First-principles data

[GGA-PBEsol] Sr2SnTiO6 (space group I4/m), -1.5% biaxial (100) strain at constant perpendicular cell length: average distance from each atom to its closest neighbor = 2.068 Å, distance from titanium to the closest atom in its first coordination shell = 1.928 Å, longest Ti bond length in the first coordination shell = 1.942 Å
[BLYP] Pb5SSeTe3 (space group I4mm): average volume per atom = 37.0 Å³ per atom
[r²SCAN] Na4LiF5 (space group I4/mmm), (001) biaxial strain, ε = -2%: average volume per atom = 11.1 Å³ per atom
[GGA-PBEsol] Nb2C (space group P-3m1), +0.5% biaxial strain in the (0001) plane: (0001) out-of-plane strain = -0.309 %